{"formula": "Pt2Ba3", "sg": "No. 166", "xc": "r2SCAN+rVV10", "DOS at the Fermi level [per eV per atom]": 0.35}